Compound & Case & Theory & Remark & Harmonic wavenumber [cm-1] \\
\hline
OH-terminated α-cristobalite SiO2(101) with 4.9 single Si-OH groups per nm² & band of the antisymmetric N-C stretch of CH3 bonded to N (mixed with the rock of CH3 bonded to N; one mode per cell) at the reacting site before the step O-Hf(C5H5)(NMe2)(OH)* + H2O → O-Hf(C5H5)(OH)2* + HNMe2 (earlier: HfCp(NMe2)3 binds at O-H and loses NMe2 as HNMe2, then H2O replaces the grafted group's NMe2 with OH, releasing HNMe2), in-plane cell area of 1.6 nm² & PBEsol & such values missed their lab check in r2SCAN+rVV10 & 1148 \\